Computed values

compound; symmetry; case; theory; energy relative to the unstrained cell [meV/atom]; mean in-plane stress, positive in tension [GPa]
Zn2SnSiN4; I-4; +2% biaxial strain in the (001) plane; r²SCAN; 6.202; 4.128